Computed values

| Crystal | Symmetry | Case | Functional | Cell volume per atom [Å³/atom] |
|---|---|---|---|---|
| In3Ga3N4As2 | P3m1 | +0.5% biaxial strain in the (10-10) plane | PET-OMAD-S (machine-learned potential) | 17.0 |